{"compound": "α-cristobalite SiO2(101) with 4.9 single silanols per nm²", "system": "band of the Hf-H stretch of HfH bonded to two Cl and two O (one mode per cell) at the reacting site after the step O-HfCl3* + H2 → O-HfHCl2* + HCl (earlier: HfCl4 binds at O-H and loses Cl as HCl), 1.6 nm² cell", "method": "GGA-PBEsol", "remark": "not checked against measurements; the product may have lower forms", "infrared intensity (per cell, field normal to the surface) [km/mol]": 9.2}